Calculated properties

KMg$_{3}$AlSi$_{3}$O$_{12}$H$_{2}$ in P1 by DFT-r2SCAN → bulk modulus 52 GPa [experiment: KMg3AlSi3O12H2 (phlogopite, C2/m): bulk modulus = 58.5 GPa (adiabatic)]
KNaCu6S4 in C2/m by r2SCAN+rVV10 → bulk modulus 55 GPa
AuY$_{8}$P$_{3}$S$_{4}$ in R$\bar{3}$m by DFT-r2SCAN → bulk modulus 89 GPa
Al$_{4}$Ga$_{2}$O$_{9}$ in P$\bar{3}$c1 by DFT-r2SCAN → bulk modulus 249 GPa
ZrNbN2 in R-3m by DFT-r2SCAN → bulk modulus 291 GPa
TeSe$_{2}$ in R$\bar{3}$ by DFT-r2SCAN → bulk modulus 10 GPa
Ni$_{4}$CuO$_{5}$ in C2/m by r2SCAN+U → bulk modulus 200 GPa
BiLaBr$_{6}$ in P$\bar{6}$ by DFT-r2SCAN → bulk modulus 18 GPa
Ti$_{5}$Si$_{4}$ in Pnma by DFT-r2SCAN → bulk modulus 150 GPa
Nb$_{4}$PTe$_{4}$ in Pbam by r2SCAN+rVV10 → bulk modulus 28 GPa
Zr$_{2}$ScN$_{3}$F$_{2}$ in Cmcm by DFT-r2SCAN → bulk modulus 131 GPa
CuBS$_{2}$ in Pca2$_{1}$ by DFT-r2SCAN → bulk modulus 122 GPa
MnCoBi$_{2}$O$_{6}$ in R3 by r2SCAN+U → bulk modulus 122 GPa
Rb$_{2}$Si$_{4}$O$_{9}$ in P6$_{3}$/m by DFT-r2SCAN → bulk modulus 101 GPa
brannerite-type MgV2O6 in C2/m by DFT-r2SCAN → bulk modulus 59 GPa
MgZr3C in Pm-3m by DFT-r2SCAN → bulk modulus 125 GPa